| formula | case | theory | remark | result |
|---|---|---|---|---|
| 2×2 adatom structure of clean Ge(111) | reaction Ge2H6(g) → Ge2H5* + H* (dissociative adsorption; Ge2H5 goes to the Ge adatom and H to the Ge rest atom) at an adatom and the nearest rest atom (bare Ge and bare Ge), 1.66 nm² cell | transition-state theory on r²SCAN+rVV10 | this method missed its lab check on barriers; a lower path may exist | log10 of the rate of crossing the barrier in s⁻¹ (from the gas at 1 Torr, per free site, 300 °C) -2.8; log10 of the rate of crossing the barrier in s⁻¹ (from the gas at 1 Torr, per free site, 400 °C) -2.1; log10 of the rate of crossing the barrier in s⁻¹ (from the gas at 1 Torr, per free site, 500 °C) -1.5; log10 of the rate constant of crossing the barrier in s⁻¹ (from the adsorbed state, 300 °C) 4.8; log10 of the rate constant of crossing the barrier in s⁻¹ (from the adsorbed state, 400 °C) 5.9; log10 of the rate constant of crossing the barrier in s⁻¹ (from the adsorbed state, 500 °C) 6.7 |
| (101) surface of α-cristobalite SiO2 with 4.9 Q³ silanols per nm² | reaction O-SiMeCl2* + NH3 → O-SiMeCl(NH2)* + HCl (co-reactant's ligand exchange; following O-H* + SiMeCl3 → O-SiMeCl2* + HCl; the grafted Si is bonded to one O of the surface), 1.63 nm² cell | transition-state theory on HSE06-D3(BJ)//r²SCAN+rVV10 with a CCSD(T) cluster correction | r2SCAN+rVV10 missed its lab check on barriers; the products lie above the transition state | log10 of the rate of crossing the barrier in s⁻¹ (from the gas at 1 Torr, per free site, 100 °C) -2.3; log10 of the rate of crossing the barrier in s⁻¹ (from the gas at 1 Torr, per free site, 200 °C) -1.7; log10 of the rate of crossing the barrier in s⁻¹ (from the gas at 1 Torr, per free site, 300 °C) -1.2; log10 of the rate of crossing the barrier in s⁻¹ (from the gas at 1 Torr, per free site, 400 °C) -0.9; log10 of the rate constant of crossing the barrier in s⁻¹ (from the adsorbed state, 100 °C) -0.4; log10 of the rate constant of crossing the barrier in s⁻¹ (from the adsorbed state, 200 °C) 1.9 |